Calculated properties

formula	symmetry	method	remark	enthalpy of mixing ΔH$_{mix}$ from the Cmcm end members SrBiCuS$_2$Se and SrBiCuS$_2$Te [meV atom⁻¹]
ordered SrBiCuS$_2$Te$_{0.5}$Se$_{0.5}$	Amm2, no. 38	DFT (LDA)	doubtful: it includes the strain energy of another functional's geometry	5.491